Calculated properties

Fd-3m Ge(111) on Fm-3m SrF2(111) by r²SCAN+rVV10 with HSE06 band edges → valence band step from the substrate to the film 4.60 eV, conduction band step from the substrate to the film -3.80 eV
Fm-3m CaF2(111) on P63/mmc GaSe(0001), fit 2 by r²SCAN+rVV10 with HSE06 band edges → valence band step from the substrate to the film -4.26 eV, conduction band step from the substrate to the film 3.44 eV
hexagonal lead iodide (0001) [4H polytype]/hexagonal molybdenum diselenide (0001) by r²SCAN+rVV10 with HSE06 band edges → valence band step from the substrate to the film -1.10 eV, conduction band step from the substrate to the film -0.298 eV
orthorhombic Ba2PdF6(100)/chalcopyrite zinc tin antimonide (100) by r²SCAN+rVV10 with HSE06 band edges → valence band step from the substrate to the film -3.33 eV, conduction band step from the substrate to the film 0.334 eV
orthorhombic germanium difluoride (101)/rhombohedral nickel titanate (0001) by r²SCAN+rVV10 with HSE06 band edges → valence band step from the substrate to the film 0.632 eV, conduction band step from the substrate to the film 1.61 eV
orthorhombic antimony trisulfide (100)/α-SrTa2O6(001) by r²SCAN+rVV10 with HSE06 band edges → valence band step from the substrate to the film 2.00 eV, conduction band step from the substrate to the film -1.02 eV
trigonal GST(0001)/ferroelectric orthorhombic hafnium oxide (100) by r²SCAN+rVV10 with HSE06 band edges → valence band step from the substrate to the film 3.78 eV, conduction band step from the substrate to the film -1.93 eV
cubic indium arsenide (111)A/hexagonal molybdenum disulfide (0001) by r²SCAN+rVV10 with HSE06 band edges → valence band step from the substrate to the film 1.02 eV, conduction band step from the substrate to the film -0.138 eV
R-3m MgCN2(01-12) on C2/m GaTe(20-1) by r²SCAN+rVV10 with HSE06 band edges → valence band step from the substrate to the film -1.06 eV, conduction band step from the substrate to the film 2.32 eV
cubic gallium antimonide (110)/trigonal silica(01-11) by r²SCAN+rVV10 with HSE06 band edges → valence band step from the substrate to the film 4.25 eV, conduction band step from the substrate to the film -3.00 eV
tetragonal bismuth oxyselenide (103)/tetragonal AgLaOS(001) by r²SCAN+rVV10 with HSE06 band edges → valence band step from the substrate to the film -0.827 eV, conduction band step from the substrate to the film -2.27 eV
monoclinic lanthanum disilicate (011)/orthorhombic calcium titanate (001) by r²SCAN+rVV10 with HSE06 band edges → valence band step from the substrate to the film -0.220 eV, conduction band step from the substrate to the film 2.80 eV
Fm-3m Xe(111) on P-3m1 CaMg2As2(0001), fit 2 by r²SCAN+rVV10 with HSE06 band edges → valence band step from the substrate to the film -4.38 eV, conduction band step from the substrate to the film 0.752 eV
F-43m ScPtSb(110) on I-42d CuGaS2(110) by r²SCAN+rVV10 with HSE06 band edges → valence band step from the substrate to the film 1.14 eV, conduction band step from the substrate to the film -0.270 eV
cubic germanium telluride (100)/orthorhombic SrCaSi(100) by r²SCAN+rVV10 with HSE06 band edges → valence band step from the substrate to the film 0.0998 eV, conduction band step from the substrate to the film -0.460 eV
Pnma Sb2S3(100) on Pnma GeSe(001) by r²SCAN+rVV10 with HSE06 band edges → valence band step from the substrate to the film -0.725 eV, conduction band step from the substrate to the film -0.272 eV
cubic TiPtSn(110)/cubic thallium bromide (110) by r²SCAN+rVV10 with HSE06 band edges → valence band step from the substrate to the film 1.28 eV, conduction band step from the substrate to the film 0.632 eV
hexagonal cadmium sulfide (10-10)/tetragonal tin dioxide (110) by r²SCAN+rVV10 with HSE06 band edges → valence band step from the substrate to the film 1.43 eV, conduction band step from the substrate to the film 0.771 eV
orthorhombic Ba3P4(010)/rhombohedral strontium nitride iodide (0001) by r²SCAN+rVV10 with HSE06 band edges → valence band step from the substrate to the film 1.96 eV, conduction band step from the substrate to the film 0.235 eV
I4/m Ga2Te5(121) on F-43m ZnS(110) by r²SCAN+rVV10 with HSE06 band edges → valence band step from the substrate to the film 0.885 eV, conduction band step from the substrate to the film -1.02 eV
P63mc CdSe(10-10) on Fdd2 Ag2O3(110) by r²SCAN+rVV10 with HSE06 band edges → valence band step from the substrate to the film 0.879 eV, conduction band step from the substrate to the film 0.636 eV
perovskite yttrium scandate (100)/monoclinic copper germanium selenide (010) by r²SCAN+rVV10 with HSE06 band edges → valence band step from the substrate to the film -3.30 eV, conduction band step from the substrate to the film 2.52 eV
Pnma TaVO5(010) on P63/mmc MoTe2(0001) by r²SCAN+rVV10 with HSE06 band edges → valence band step from the substrate to the film -3.10 eV, conduction band step from the substrate to the film -0.809 eV
Pmc21 AlGaN2(110) [wurtzite (10-10)] on P3121 Se(10-10), fit 2 by r²SCAN+rVV10 with HSE06 band edges → valence band step from the substrate to the film -0.986 eV, conduction band step from the substrate to the film 1.83 eV